First-principles data

formula, system, functional, remark, result
"Si(100)-(2×1), with one Cl on each dimer atom", "one impact of a neutral 5 eV Cl atom, incident along the normal, on a line that passes 1.91 Å from Si 1.2 Å below the top and 0.14 Å from Si 2.5 Å below the top, slab at 0 K, at the moment of the greatest force on the projectile", r2SCAN molecular dynamics, "one trajectory, not a mean", force on the bombarding species 6.6 eV/Å; distance between the projectile and the nearest Si atom 2.09 angstrom; vertical distance of the projectile below the host's top atom (negative above it) 0.44 angstrom; projectile kinetic energy 1.62 eV
rearranged form of bare β-Si3N4(0001), "one impact of a neutral 35 eV Ar atom, incident along the normal, aimed at a point 0.1 Å from the highest Si atom, on a line that passes 0.10 Å from Si 0.6 Å below the top and 1.66 Å from N at the top, slab at 0 K, at the moment of the greatest force on the projectile", r2SCAN molecular dynamics, "one trajectory, not a mean", force on the bombarding species 67.0 eV/Å; distance between the projectile and the nearest Si atom 1.41 angstrom; vertical distance of the projectile below the host's top atom (negative above it) -0.63 angstrom; projectile kinetic energy 8.12 eV
Si0.5Ge0.5(100)-(2×1):Cl surface with one Cl bonded to each dimer atom, "one impact of a neutral 25 eV Ne atom, at the instant of maximum force on the projectile, normal incidence onto a 0 K slab, aimed 0.1 Å from the highest Si, flight line 0.64 Å from Cl (1.9 Å above the top) and 0.10 Å from Si (at the top)", r2SCAN molecular dynamics, "one trajectory, not a mean", force on the bombarding species 38.4 eV/Å; distance between the projectile and the nearest Cl atom 1.37 angstrom; vertical distance of the projectile below the host's top atom (negative above it) -2.90 angstrom; projectile kinetic energy 7.41 eV
Cl-passivated 2×1 Ge(100) surface with each dimer atom capped by a single Cl, "one impact of a neutral 25 eV Ar atom, straight down the normal, aimed 0.90 Å off the Cl atom sitting 2.0 Å above the top and 0.65 Å off the Ge atom at the top, slab at 0 K, at the point of strongest force on the projectile", r2SCAN molecular dynamics, "one trajectory, not a mean", force on the bombarding species 26.2 eV/Å; distance between the projectile and the nearest Cl atom 1.71 angstrom; vertical distance of the projectile below the host's top atom (negative above it) -3.16 angstrom; projectile kinetic energy 11.13 eV